With LDA on r2SCAN+rVV10 geometries, we obtain for the short-circuited NiSi₂(001)/wz-AlN(0001)/NiSi₂(001) heterostructure with each electrode terminated by its Ni plane (8 cation planes thick, fluorite-type NiSi2 strained to fit the film, abrupt single-domain model) (remark: the same calculation in HSE06 missed its lab check; an electrode reconstructed) a φBn at the interface where P points from the electrode into the film of 2.55 eV, an n-type Schottky barrier with polarisation pointing towards the interface of 1.85 eV, a p-type Schottky barrier with polarisation pointing away from the interface of 1.75 eV and a depth of the valence-band maximum below the electrode Fermi level (P toward the interface) of 2.45 eV.